DFT results

CsAu4Sb2 [I4/mmm] by r²SCAN+rVV10 → density ρ 8.86 g/cm³, E_hull (compound itself excluded from the hull) 106 meV/atom, atomization energy per atom 3.23 eV per atom, D(EF) 0.29 per eV per atom